* Al2B2Fe in P4/mbm, no. 127: DFT (r2SCAN) Fermi-level density of states 0.30 per eV per atom
* CoIrSc in Imma, no. 74: DFT (r2SCAN) magnetization 0.44 T, spin polarisation P(E_F) -32 %
* WMoTeSeS2 in P3m1: r2SCAN+rVV10 average volume per atom 20.4 Å^3/atom
* Hf3Co2Ir in P4/mmm: DFT (r2SCAN) average interband contribution to Im(ε) in the 800–2500 nm range 22
* CsLuSe2 in P6_3/mmc, no. 194: r2SCAN+rVV10 shifted to the HSE06 gap optical absorption edge at 1 μm⁻¹ (direct transitions only) 3.49 eV, theoretical E_onset − E_g 0.85 eV, optical absorption edge at 10 μm⁻¹ (direct transitions only) 3.60 eV, direct-transition absorption coefficient α(589 nm) 0.00 per μm, ideal PCE at 0.5 μm absorber thickness (direct transitions only) 1.0 %
* AgMg(CO3)2 in P-1: DFT (r2SCAN) avg. Bader vol. (Ag) 15.3 Å^3, avg. Bader vol. (Mg) 4.7 Å^3, avg. Bader vol. (C) 2.9 Å^3, avg. Bader vol. (O) 13.0 Å^3
* C12H18AgN5O3S in Pmn21: r2SCAN+rVV10 average Ag Bader charge 0.60 e, average C Bader charge 0.32 e, average O Bader charge -1.42 e, average N Bader charge -1.11 e, average H Bader charge 0.11 e, average S Bader charge 3.34 e
* Y2Rh3PtGe4 in P-4m2: DFT (r2SCAN) first-neighbor distance r(Rh–Ge) 2.39 angstrom, first-neighbor distance r(Pt–Ge) 2.51 angstrom, first-neighbor distance r(Y–Rh) 3.16 angstrom